DFT results

Compound & Method & Remark & Result \\
\hline
SiHI$_3$* → SiI$_3$* + H* on C49 TiSi$_2$(021) (Si-terminated, a < c < b setting) & optB88-vdW//rev-vdW-DF2 & the same calculation in rev-vdW-DF2 missed its lab check & activation barrier from the adsorbed reactant 0.10 eV; energy of the transition state relative to the gas-phase reactant -0.63 eV \\
SiHN(CH$_3$)$_2$* -> SiN(CH$_3$)$_2$* + H* on δ-Ni$_2$Si(100) with Ni termination, in the b < a < c setting & r2SCAN+rVV10//rev-vdW-DF2 & the same calculation in rev-vdW-DF2 missed its lab check & activation barrier from the adsorbed reactant 0.32 eV \\
*SiHF → *SiH + *F over Ir(111) & r2SCAN+rVV10//rev-vdW-DF2 & the same calculation in rev-vdW-DF2 missed its lab check & activation barrier from the adsorbed reactant 1.15 eV \\
CCHC(C)O* dissociation into CHC* and CCO* on Ru(10$\bar{1}$1) & optB88-vdW//rev-vdW-DF2 & the same calculation in rev-vdW-DF2 missed its lab check & activation barrier from the adsorbed reactant 0.75 eV \\
reaction Mo((CH3)3CN)2(N(CH3)2)2* → Mo(CH3C(CH2)(CH3)N)((CH3)3CN)(N(CH3)2)2* + H* on Si-terminated Mo3Si(110) & r2SCAN+rVV10//rev-vdW-DF2 & the same calculation in rev-vdW-DF2 missed its lab check & activation barrier from the adsorbed reactant 1.66 eV; energy of the transition state relative to the gas-phase reactant -1.73 eV \\
reaction Zr(CH3NCH2)* → Zr* + CH3NCH2* on Si-terminated ZrSi2(021) (axes c < a < b) & RPBE//rev-vdW-DF2 & - & activation barrier from the adsorbed reactant 1.52 eV \\
splitting of adsorbed SiCl$_2$F into adsorbed SiClF and one chlorine adatom on the silicon-terminated (10$\bar{1}$1) plane of hexagonal MoSi$_2$ & RPBE//rev-vdW-DF2 & the saddle has no imaginary mode on a rigid slab & activation barrier from the adsorbed reactant 0.13 eV \\
cleavage of fluorine from surface-bound AlFI$_2$, with AlI$_2$ and F both staying adsorbed, on Al$_3$Ti(110) terminated by aluminum & optB88-vdW//rev-vdW-DF2 & the same calculation in rev-vdW-DF2 missed its lab check & activation barrier from the adsorbed reactant 0.53 eV; energy of the transition state relative to the gas-phase reactant -1.85 eV \\
cyclo[CH$_2$CHCHCHCHCH]* → C$_6$H$_6$* + H* on Mo(111) & RPBE//rev-vdW-DF2 & - & activation barrier from the adsorbed reactant 0.32 eV \\
the reaction SiClF* → SiCl* + F* on Si-terminated NbSi2(10-12) & optB88-vdW//rev-vdW-DF2 & the same calculation in rev-vdW-DF2 missed its lab check; the surface itself rearranges & activation barrier from the adsorbed reactant 0.44 eV \\
the reaction SiHF2* → SiHF* + F* on Rh(211) & rev-vdW-DF2 & this method missed its lab check; only an estimate, as no saddle converged; further bonds break past the saddle & activation barrier from the adsorbed reactant 0.70 eV \\
the reaction CH2OH* → CH2* + OH* on Al/Ir-terminated IrAl(110) & RPBE//rev-vdW-DF2 & - & activation barrier from the adsorbed reactant 0.50 eV \\
CNH$_2$(a) → NH$_2$(a) + C(a), TiN(100), N/Ti termination & rev-vdW-DF2 & this method missed its lab check & activation barrier from the adsorbed reactant 0.71 eV \\
the reaction SiH3N(C(CH3)(NCH3))(CH3)* → SiH2N(C(CH3)(NCH3))(CH3)* + H* on Si-terminated NiSi2(111) & rev-vdW-DF2 & this method missed its lab check; it probably has a faster way to split & activation barrier from the adsorbed reactant 0.17 eV; energy of the transition state relative to the gas-phase reactant -0.92 eV \\
CH$_2$NC(a) → CHNC(a) + H(a) on CoSi(100)-Co/Si & optB88-vdW//rev-vdW-DF2 & the same calculation in rev-vdW-DF2 missed its lab check & activation barrier from the adsorbed reactant 0.52 eV \\
CH$_2$CH(a) → CH$_2$C(a) + H(a) on RhAl(110)-Al/Rh & optB88-vdW//rev-vdW-DF2 & the same calculation in rev-vdW-DF2 missed its lab check & activation barrier from the adsorbed reactant 0.50 eV \\
*SiH$_2$CH$_3$ → *SiHCH$_3$ + *H over Ni(111) & RPBE//rev-vdW-DF2 & - & activation barrier from the adsorbed reactant 0.02 eV \\
dissociation step cyclo[CH$_2$CH$_2$CHCHCH]_ads → CpH_ads + H_ads on the RuAl(100) slab terminated by Al & rev-vdW-DF2 & this method missed its lab check & activation barrier from the adsorbed reactant 1.14 eV \\
N(CH$_3$)$_2$(ads) → CH$_3$NCH$_2$(ads) + H(ads) on Si-terminated tetragonal WSi$_2$(112) & r2SCAN+rVV10//rev-vdW-DF2 & the same calculation in rev-vdW-DF2 missed its lab check & activation barrier from the adsorbed reactant 1.20 eV \\
CH$_3$NC(CH$_2$)NCH$_3$* → CH$_3$NCCH$_2$* + CH$_3$N* on Si-terminated IrSi(011) (b < a < c) & rev-vdW-DF2 & this method missed its lab check & activation barrier from the adsorbed reactant 1.10 eV \\
SiI$_3$CH$_2$CHCH$_2$(a) → SiI$_2$CH$_2$CHCH$_2$(a) + I(a) on NiSi(111)-Ni/Si & r2SCAN+rVV10//rev-vdW-DF2 & the same calculation in rev-vdW-DF2 missed its lab check & activation barrier from the adsorbed reactant 0.35 eV; energy of the transition state relative to the gas-phase reactant -1.79 eV \\
hydrogen transfer from adsorbed Ta(NH$_2$)F$_4$ to the N-terminated ε-TaN(10$\bar{1}$1) surface to form adsorbed Ta(NH)F$_4$ & rev-vdW-DF2 & this method missed its lab check & activation barrier from the adsorbed reactant 1.31 eV \\
cleavage of iodine from surface-bound SiH$_2$I$_2$, with SiH$_2$I and I both staying adsorbed, on CoSi$_2$(111) terminated by silicon & optB88-vdW//rev-vdW-DF2 & the same calculation in rev-vdW-DF2 missed its lab check & activation barrier from the adsorbed reactant 0.46 eV; energy of the transition state relative to the gas-phase reactant -0.17 eV \\
reaction Al(N(CH3)2)2(EtCp)* → Al(N(CH3)2)(EtCp)* + N(CH3)2* on Al/Co-terminated CoAl(110) & optB88-vdW//rev-vdW-DF2 & the same calculation in rev-vdW-DF2 missed its lab check & activation barrier from the adsorbed reactant 0.99 eV; energy of the transition state relative to the gas-phase reactant -2.22 eV \\